Computed values

crystal  case  theory  remark  anharmonic frequency (Morse estimate) [cm⁻¹]
(101̄0) face of AlN whose topmost Al atoms each carry one OH and whose topmost N atoms each carry one H  band of the N-H stretch of weakly hydrogen-bonded NH bonded to three Al (the higher in wavenumber of 2 such; one mode per cell) at the reacting site after the step O-H* + MoO2Cl2 → O-MoO2Cl* + HCl, lateral cell size 0.9 nm²  r2SCAN+rVV10  the product may have lower forms; rough for a hydrogen-bonded group  3223
α-cristobalite SiO2(101) with 4.9 single silanols per nm²  band of the O-H stretch of weakly hydrogen-bonded OH bonded to Si and Zr (one mode per cell) at the reacting site after the step Zr-O-H* + HfCl4 → Zr-O-HfCl3* + HCl (earlier: ZrCl4 binds at O-H and loses Cl as HCl, then H2O replaces the grafted group's Cl with OH, releasing HCl (three times)), 1.6 nm² cell  r2SCAN+rVV10  such values missed their lab check in r2SCAN+rVV10; the product may have lower forms; rough for a hydrogen-bonded group  3361
amorphous InGaZnO₄ with a surface OH density of 6.9 nm⁻²  band of the O-H stretch of hydrogen-bonded OH bonded to two Zn (one mode per cell) at the reacting site after the step O-H* + Si(OEt)4 → O-Si(OEt)3* + EtOH, lateral cell size 1.2 nm²  r2SCAN+rVV10  such values missed their lab check in r2SCAN+rVV10; one small patch, and a learned potential made the glass; the product may have lower forms; rough for a hydrogen-bonded group  3347
β-Si₃N₄(0001) with 6.0 NH₂/nm² and 6.0 NH/nm²  band of the symmetric N-H stretch of weakly hydrogen-bonded NH2 bonded to Si (5 modes per cell) at the reacting site before the step N-MoF5* + NH3 → N-MoF4(NH2)* + HF (earlier: MoF6 binds at N-H and loses F as HF; one surface proton had also moved), lateral cell size 1.5 nm²  r2SCAN+rVV10  such values missed their lab check in r2SCAN+rVV10; rough for a hydrogen-bonded group  3357
Si₀.₅Ge₀.₅(100) surface with OH on the dimer Si and H on the dimer Ge, in a zigzag pattern along each row  band of the O-H stretch of weakly hydrogen-bonded OH bonded to Si (2 modes per cell) at the reacting site after the step O-H* + SiMe3(NMe2) → O-SiMe3* + HNMe2, lateral cell size 1.2 nm²  r2SCAN+rVV10  one random arrangement of the alloy; the product may have lower forms; rough for a hydrogen-bonded group  3564
zinc-blende ZnS(110), with one H2S for each top Zn, a third of them split into SH and H  band of the free S-H stretch of hydrogen-bonded SH2 bonded to Zn (one mode per cell) at the reacting site after the step S-H* + HfCl4 → S-HfCl3* + HCl, 1.2 nm² cell  r2SCAN+rVV10  the product may have lower forms; rough for a hydrogen-bonded group  2504
(101̄0) face of GaN whose topmost Ga atoms each carry one NH₂ and whose topmost N atoms each carry one H  band of the free N-H stretch of hydrogen-bonded NH2 bonded to Ga (one mode per cell) at the reacting site after the step N-H* + HfCl4 → N-HfCl3* + HCl, lateral cell size 1.0 nm²  r2SCAN+rVV10  the product may have lower forms; rough for a hydrogen-bonded group  3348
amorphous HfO2 with 6.7 OH per nm²  band of the O-H stretch of hydrogen-bonded OH bonded to two Hf (the higher in wavenumber of 2 such; one mode per cell) at the reacting site after the step O-H* + O-HfCl3* → (O)2HfCl2* + HCl (earlier: HfCl4 binds at O-H and loses Cl as HCl), 1.2 nm² cell  r2SCAN+rVV10  such values missed their lab check in r2SCAN+rVV10; one small patch, and a learned potential made the glass; the product may have lower forms; rough for a hydrogen-bonded group  3462